CePt3Si (P4mm): theory against experiment

Band gap
- calculated, hybrid DFT (HSE06): 0.00 eV
- calculated, DFT (r2SCAN): 0.00 eV
- measured: 0 eV (tetragonal P4mm, a metal, no gap)